Q: What does MACE-MPA-0 (machine-learned potential) give for Zr2HfSiO8 (space group No. 38)?
A: The cell volume per atom is 11.2 Å3/atom.